{"compound": "Al6PAs5", "space_group": "#21", "system": "neutral missing Al atom (next to 4 As), vs. pure elements, 48 atoms/cell", "method": "LDA", "remark": "doubtful: it includes the strain energy of another functional's geometry", "formation energy [eV]": 4.51}
{"compound": "GaCuZr", "space_group": "#44", "system": "neutral missing Ga atom, vs. pure elements, 24 atoms/cell", "method": "SOGGA", "remark": "doubtful: it includes the strain energy of another functional's geometry", "formation energy [eV]": 3.38}
{"compound": "GaPt7Ca2P3", "space_group": "#119", "system": "neutral Ga on the Pt site (site 1 of 4), vs. pure elements, 26 atoms/cell", "method": "MACE-MPA-0 (machine-learned potential)", "formation energy [eV]": 0.74}
{"compound": "Zn2MgSe2Te", "space_group": "#156", "system": "neutral missing Zn atom (site 2 of 4), vs. pure elements, 48 atoms/cell", "method": "r²SCAN+D4+SOC", "remark": "doubtful", "formation energy [eV]": 2.89}